DFT results

Calculations on monoclinic Lu<sub>2</sub>Pb<sub>2</sub>O<sub>7</sub> (space group C2/m, #12) with PBEsol yield a lowest optical phonon at the zone centre (negative if imaginary) of -144.4 cm⁻¹. Calculations on monoclinic MgPbCl<sub>2</sub>Br<sub>2</sub> (space group Cm, #8) with PET-OMat-S+D3(BJ) (machine-learned potential) yield a lowest optical phonon at the zone centre (negative if imaginary) of 48.16 cm⁻¹.